Within harmonic transition-state theory on rev-vdW-DF2, the reaction Ir(CH2CHCHCH2)(Cp)* + O* → Ir(CH2CHCCH2)(Cp)* + OH* on Ir(211) (remark: this method missed its lab check on barriers; the barrier may be far too high, as the path may not begin at the reactant's lowest pose) is found to have a log10 of the forward rate constant in s⁻¹ at 200 °C, per site at unit coverages of -4.0, a log10 of the forward rate constant in s⁻¹ at 300 °C, per site at unit coverages of -1.1, a log10 of the forward rate constant in s⁻¹ at 400 °C, per site at unit coverages of 1.0 and a log10 of the backward rate constant in site⁻¹ s⁻¹ at 300 °C and unit coverages of -9.6.

Within r2SCAN+rVV10, a loss peak (mostly the O-H stretch of OH bonded to Si; the higher in wavenumber of 2 such) in the infrared difference spectrum (after less before, reacting groups only, field normal to the surface, 20 cm-1 line width) of the step O-H* + SiMe3(OEt) → O-SiMe2(OEt)* + CH4 on amorphous SiO$_2$ with a surface OH density of 4.1 nm⁻² (1.5 nm² supercell) (remark: such values missed their lab check in r2SCAN+rVV10; one small patch, and a learned potential made the glass; the product may have lower forms) is found to have a wave number (harmonic) of 3861 cm-1.

The V$_{Mg}$-Sc$_{Mg}$ complex in B1 magnesium monoxide (charge +1, spin 1, about C2v symmetry, nucleus: O with 5 Mg at 2.12 to 2.23 Å, with the most spin, mean of 2 alike) was studied in HSE06 (remark: HSE06, which gave the structure, may spread the hole too far), where its isotropic ¹⁷O hyperfine constant A$_{iso}$ equals -22.9 MHz, its A$_{dip}$(¹⁷O) (A∥ = A$_{iso}$ + 2A_dip) equals -56.2 MHz, its electric quadrupole interaction constant eQV_zz/h of O-17 equals -14.1 MHz, its asymmetry parameter η equals 0.02, its atomic spin population (Voronoi partitioning) equals 0.760 electrons and its l = 0 projected spin population in the atom's PAW sphere equals 0.011 electrons.

Within r2SCAN+rVV10, monoclinic (P21/c) HfO2 with Al on 6.25% of the cation sites and H on 3.12% of the anion sites (stress-free, one quasi-random Hf30Al2O62H2 cell) is found to have a CN_eff(Al) of 5.3, a mean bond length around Al of 1.935 Å, a CN_eff(Hf) of 6.7, a mean bond length around Hf of 2.119 Å, a CN_eff(O) of 3.4 and a mean bond length around O of 2.109 Å.

An O atom (bonded to 2 Ga and 1 Zn; 3.32 Å from the defect) at interstitial H (charge +1; as a hydroxyl; nearest metals Ga at 2.3 Å, Ga at 2.4 Å, Ga at 2.5 Å, Ga at 2.6 Å and Ga at 3.4 Å) in amorphous Ga-Zn oxide (Ga:Zn = 5:1) was studied in r2SCAN (remark: not checked against measurements; a learned potential made the glass; includes a lasting rearrangement of the glass; without the cell's charged background, about 0.2 eV higher per unit of positive charge; with the core hole its sign may differ), where its ΔE$_B$(O 1s, initial state) with respect to the pristine-film O average equals -0.48 eV and its change in the atom's initial-state O 1s binding energy on introducing the defect equals -0.13 eV.

Within PBEsol, the band of the bend of OH bonded to two Zn (the higher in wavenumber of 2 such; one mode per cell) at the reacting site after the step O-H* + HfCl4 → O-HfCl3* + HCl on amorphous InGaZnO$_4$ with a surface OH density of 6.9 nm⁻² (1.2 nm² supercell) (remark: such values missed their lab check in r2SCAN+rVV10; one small patch, and a learned potential made the glass; the product may have lower forms) is found to have a wave number (harmonic) of 829 cm-1.

The O$_{i}$-Sc$_{Si}$ complex in 4H-carborundum in P6$_3$mc, hexagonal (4H polytype, charge +1, spin 1, on the quasi-cubic site of Si, about C1 symmetry, nucleus: Si with 4 C at 1.85 to 1.88 Å, 3.76 Å from the atom with the most spin) was studied in PBEsol on HSE06 geometries (remark: the ground state is unsure), where its atomic spin population (Voronoi partitioning) equals 0.004 electrons.

1T-SnS$_2$ monolayer, free-standing, with one top-side S point vacancy and one Ca atom (as adsorbed, incident from above, supercell with 47 atoms in the sheet) was studied in r2SCAN+rVV10, where its HOMO energy relative to the vacuum level on the atom's side equals -5.37 eV and its energy of the lowest unoccupied state referenced to the atom-side vacuum level equals -4.37 eV.

Within PBEsol with a finer k-mesh on r2SCAN+rVV10 geometries, a shorted metal-ferroelectric-metal structure of Pca2_1 ZrO$_2$(001) with W(110) as top and bottom electrodes (8 cation planes thick, bcc W strained to fit the film, abrupt single-domain model, polarization counted from cubic fluorite, with 1/2 O added for each outermost cation at its top interface, polarized toward the top interface) (remark: not checked against measurements; includes any change in the interface's reconstruction) is found to have an uncorrected reaction energy for adding oxygen to the stoichiometric interface from O$_2$ at 0 K of -4.01 eV per O added.

Within r2SCAN, a free-standing 0.84 nm thick (110) film of zirconium disilicide (ZrSi$_2$) in Cmcm, orthorhombic ([001] transport at 300 K, 14-atomic-layer slab with two Si-terminated surfaces, each cleaved 0.37 Å above the underlying Si layer) (remark: not checked against measurements) is found to have a ballistic conductance per unit width for a Fermi level shift of -0.2 eV of 5.24 G₀/nm, a ballistic conductance per unit width for a Fermi level shift of -0.1 eV of 4.23 G₀/nm, a ballistic conductance per unit width for a Fermi level shift of +0.1 eV of 4.55 G₀/nm and a ballistic conductance per unit width for a Fermi level shift of +0.2 eV of 4.20 G₀/nm.

The V$_{Al}$-Ge$_{Al}$ complex in 2H-aluminium nitride (charge +1, spin 3/2, about Cs symmetry, nucleus: Al with 4 N at 1.87 to 1.90 Å, 4.61 Å from the atom with the most spin) was studied in DD-PBE0 on HSE06 geometries, where its ²⁷Al quadrupolar coupling constant equals 4.51 MHz and its atomic spin population (Voronoi partitioning) equals -0.002 electrons.

Within r2SCAN, He$_{i}$ in ZB gallium monoarsenide (lowest-energy state along the hop path) (remark: this method missed its lab check) is found to have a relaxation volume ΔV$_{rel}$ of the 0 charge state of 4.4 Å³.

An O atom (bonded to 2 In and 1 Ga; 3.31 Å from the defect) at interstitial H (charge -1; as a hydroxyl; nearest metals Ga at 2.2 Å, Ga at 2.4 Å, In at 2.7 Å, In at 3.0 Å and Ga at 3.2 Å) in amorphous InGaO_x (In/Ga = 1/5) was studied in HSE06 on r2SCAN geometries (remark: such values missed their lab check; a learned potential made the glass; metals trap two of the electrons, and in HSE06 such forms are almost never as stable as charge +1; includes a lasting rearrangement of the glass), where its C_Q(¹⁷O) equals 3.94 MHz.

Within r2SCAN+rVV10 on rescaled rev-vdW-DF2 geometries, Pt_Si in TiSi(210) (Si/Ti-terminated, site depth 5.0 Å) (in the b < c < a setting) (remark: the same calculation in rev-vdW-DF2 missed its lab check on pure metals) is found to have a Pt-for-Si substitution energy vs. solid platinum and silicon of 0.42 eV.

An ordered monolayer of the phosphonic acid C12H24F3O3P (R-PO(OH)2 → RPO3H* + H*, R = 12,12,12-trifluorododecyl, H* on a surface anion) on pristine (110) surface of rutile SnO$_2$ (3.11 molecules/nm², 2 per cell) was studied in optB88-vdW on rev-vdW-DF2 geometries (remark: not checked against measurements; sensitive to the slab's thickness; a proton has passed between the heads, so the equation gives their average form), where its reaction energy per molecule relative to the uncoated surface and gas-phase molecules (negative = favorable) equals -4.77 eV.

Within rev-vdW-DF2 on r2SCAN+rVV10 geometries, lone yttrium atom on a free-standing one-layer 1T-HfSe$_2$ membrane with two Se vacancies, one in each face and as near each other as possible (remark: not checked against measurements; may not be converged; the empty opening is metastable) is found to have an out-of-plane migration barrier through the layer from the landing site of 1.03 eV and a through-sheet diffusion barrier from the deepest site of 1.03 eV.

Within r2SCAN ΔSCF on r2SCAN+rVV10 geometries, a C atom (in C11H18OTi; bonded to 3 H and O) of the adsorbed product of the step O-H* + O-Ti(C5Me5)(OMe)2* → (O)2Ti(C5Me5)(OMe)* + MeOH (earlier: Ti(C5Me5)(OMe)3 binds at O-H and loses OMe as MeOH) on hydroxylated anatase TiO$_2$ (001) facet with 4.7 singly coordinated OH groups per nm² (surface coverage 0.78 nm⁻²) (remark: not checked against measurements; the real surface's full reconstruction is left out; the product may have lower forms) is found to have a core-level C 1s binding-energy shift (relative to C bonded to 3 H and O in gaseous Ti(C5Me5)(OMe)3) of 0.35 eV, an initial-state part of the C 1s shift (relative to C bonded to 3 H and O in gaseous Ti(C5Me5)(OMe)3) of 1.44 eV and a final-state (screening) part of the C 1s shift (relative to C bonded to 3 H and O in gaseous Ti(C5Me5)(OMe)3) of -1.09 eV.

Within PBEsol on HSE06 geometries, the N$_{O}$-Al$_{Hf}$ complex in o-hafnium(IV) oxide in Pca2$_1$, orthorhombic (charge +1, spin 1/2, on the O site with 3 Hf at a mean 2.10 Å, about C1 symmetry, nucleus: Hf with 7 O at 2.09 to 2.29 Å, 3.12 Å from the atom with the most spin) (remark: the electron may be partly the host's own; the isotropic part lacks core polarization) is found to have a Hf-177 isotropic HFCC of 26.7 MHz and a ¹⁷⁷Hf dipolar HFC A$_{dip}$ (A∥ = A$_{iso}$ + 2A_dip) of 2.68 MHz.

Within r2SCAN+rVV10, Rh on Pt's site beside a vacancy of Se in free-standing monolayer 1T-PtSe2 (remark: depends on the cell's size; a lower bound, as the guest's own compounds aren't counted; not checked against measurements) is found to have a ΔE$_f$, neutral charge state, Pt-rich, Rh supplied by fcc Rh of 1.62 eV and a ΔE$_f$, neutral charge state, Se-rich, Rh supplied by fcc Rh of 1.09 eV.

Within r2SCAN, the metal with the most spin at an O vacancy (charge +1) in amorphous InGaO_x (In/Ga = 1/1) (remark: not checked against measurements; a learned potential made the glass; this method's Ga and In couplings were 30 to 70% too small in two measured radicals; the isotropic part lacks core polarization; such forms are almost never the stable ones; some sites may ionize in a larger cell; some sites aren't minima in HSE06) is found to have an average ⁶⁹Ga A$_{iso}$ over 15 sites where that is Ga of 1703 MHz, a lowest isotropic ⁶⁹Ga hyperfine coupling constant among 15 sites where that is Ga of 728 MHz, a maximum Fermi contact coupling A$_{iso}$ of ⁶⁹Ga over the 15 sites where that is Ga of 3431 MHz, a 1σ scatter of the gallium-69 isotropic hyperfine interaction over 15 sites where that metal is Ga of 741 MHz and an isotropic ⁶⁹Ga hyperfine coupling (mean over the 12 sites where it's bonded to 3 O) of 1790 MHz.

Within harmonic transition-state theory on rev-vdW-DF2, the decomposition of Si$_3$H$_8$* to SiH$_3$SiHSiH$_3$* + H* over Co/Si-terminated CoSi(100) in the presence of coadsorbed CH$_2$CHCH$_2$ (3.4 nm⁻²) (1.17 nm² surface supercell) (remark: this method missed its lab check on clean surfaces' barriers; the layer rearranges into a higher form than its reference, and a lower one may exist) is found to have a log10 of the backward rate constant in site⁻¹ s⁻¹ at 300 °C and unit coverages of 9.8 and a log₁₀ of the reaction probability per gas-surface collision at 300 °C, without blocking by the layer of 0.0.

La,V-codoped polar orthorhombic HfO$_2$ (Pca2₁) with 3.12% La and 3.12% V on the cation sites (all stresses relaxed to zero, one SQS model Hf$_{30}$LaVO$_{64}$, homogeneous (not domain-wall) switching with polar and spacer layers swapped) was studied in PBEsol (remark: not checked against measurements; another path to the same state is lower), where its barrier height for polarization switching equals 64.2 meV per formula unit.

Fe migration by the vacancy mechanism in MoP in P-6m2 (on Mo's site, paired with a vacancy of Mo, rich limits set by the pure elements or spontaneous vacancies, ignoring other compounds) was studied in optB86b-vdW on r2SCAN geometries (remark: the same calculation in r2SCAN missed its lab check; diffusion in real samples may be far faster), where its Q with thermal equilibrium vacancies (Mo-rich limit) equals 5.95 eV and its Q with thermal equilibrium vacancies (P-rich limit) equals 4.58 eV.

Within r2SCAN, heavily doped GaP (F-43m) with 3.12% substitution of Ga by Mg ([Mg] = 7.7×10²⁰ cm⁻³) (periodic neutral impurities, r2SCAN lattice of the undoped host, spin-orbit coupling neglected) (remark: the same calculation in HSE06 missed its lab check) is found to have a hole effective mass from the plasma frequency of 0.482 mₑ and an ω$_p$ (unscreened) of 1.49 eV.

Within HSE06, the Ti$_{Si}$-C$_{Si}$ complex in β-trisilicon tetranitride (charge -3, spin 1/2, about C1 symmetry, nucleus: Si with 4 N at 1.67 to 1.76 Å, 3.32 Å from the atom with the most spin) is found to have an atomic spin population (Voronoi partitioning) of 0.005 electrons, a l = 0 projected spin population in the atom's PAW sphere of 0.002 electrons and a p-orbital spin population in the atom's PAW sphere of 0.003 electrons.

The reaction Zr(CH3COO)* + F* + CH3COOH(g) → Zr(CH3COO)2* + HF(g) at a top Zr atom (originally bonded to 6 F; already out on the surface, 6.4 Å from its lattice site) on fluorine-terminated m-ZrO$_2$(-111) with a F surface density of 18.0 nm⁻² (rebuilt surface geometry, in-plane cell area 1.33 nm²) was studied in HSE06-D3(BJ)//r2SCAN+rVV10 (remark: not checked against measurements; the surface has many rebuilt forms, and lower ones may exist; the surface is metastable, as it has a lower form), where its reaction energy for uptake of the ligand equals -0.37 eV.

the reaction Si2H6* + Cl* → SiH3SiH2* + HCl* on Ru/Si-terminated CsCl-type RuSi(110) precovered with 7.2 Cl per nm² (0.97 nm² surface supercell) was studied in optB88-vdW//rev-vdW-DF2 (remark: the same calculation in rev-vdW-DF2 missed its lab check on clean surfaces' barriers; the surface itself rearranges; the layer rearranges into a higher form than its reference, and a lower one may exist; the barrier may be far too high, as the path may not begin at the reactant's lowest pose), where its activation energy relative to the separately adsorbed reactants equals 1.41 eV.

Al$_{Ga}$ in monoclinic gallium sesquioxide (defect charge 0, Ga site with coordination number 6, local symmetry Cs) was studied in RPBE at r2SCAN's lattice, where its mean separation of the defect's aluminum atom from 4 neighbouring oxygen atoms equals 1.902 Å.

Zn-doped 3C-SiC (F-43m) with 6.25% of the Si sites substituted (3.0×10²¹ cm⁻³) (periodic neutral impurities, r2SCAN lattice of the undoped host, spin-orbit coupling neglected) was studied in HSE06 on r2SCAN geometries (remark: not checked against measurements; unreliable, as the coarse k-mesh may polarize the carriers falsely; its carriers are neither clearly free nor bound), where its net magnetic moment per dopant equals 2 Bohr magnetons, its spin magnetic moment at the Zn site equals 0.17 Bohr magnetons and its contribution of Zn's neighbours to the magnetic moment equals 0.72 Bohr magnetons.

An ordered monolayer of the carboxylic acid C12H25NO2 (R-COOH → RCOO* + ½ H2, R = 11-aminoundecyl) on bare W(110) surface (4.04 molecules/nm², 2 per cell) was studied in r2SCAN+rVV10 on rev-vdW-DF2 geometries (remark: not checked against measurements; a carboxylate has bent over, and binds through its carbon too), where its reaction energy per molecule relative to the uncoated surface and gas-phase molecules (negative = favorable) equals -3.24 eV.

a wurtzite Al$_{0.67}$Sc$_{0.33}$N(0001) film sandwiched between two Pt(111) electrodes under short-circuit boundary conditions (8 cation planes thick, ordered alloy with zigzag chains of the rarer cation, fcc Pt strained to fit the film, abrupt single-domain model, polarized from bottom to top, with one N vacancy in the layer of cation plane 6 from the bottom, one per 55 Å², neutral cell) was studied in r2SCAN+rVV10 (remark: not checked against measurements), where its uncorrected E$_{form}$ per vacancy with μ set by N$_2$ at 0 K equals 3.97 eV, its electron donation from the defect to the bottom electrode (BE) atoms by Bader partitioning equals 0.11 and its electrons transferred from defect to top-electrode atoms (Bader) equals 0.27.

Within PBEsol, amorphous Ru$_{30}$Al$_{45}$N$_{25}$ (a-Ru$_{30}$Al$_{45}$N$_{25}$) (rapidly cooled from the liquid state) (remark: its elements have begun to separate, so it may depend on the cell's size; not fully relaxed; a learned potential made the glass) is found to have a smallest distance between two nitrogen atoms of 2.59 Å, a shortest N–Ru distance of 1.86 Å, a shortest N–Al distance of 1.79 Å, a smallest distance between two ruthenium atoms of 2.25 Å, a shortest Ru–Al distance of 2.38 Å and a smallest distance between two aluminum atoms of 2.45 Å.